r2SCAN+rVV10 run on tellurium-doped HfO2, monoclinic P21/c polymorph, 3.12% cation-site doping, unstressed, disorder represented by a single Hf31TeO64 quasirandom cell finished: effective coordination number of Te = 4.3, mean bond length of Te = 2.043 Å, effective coordination number of Hf = 6.7, mean bond length of Hf = 2.127 Å, effective coordination number of O = 3.4, mean bond length of O = 2.127 Å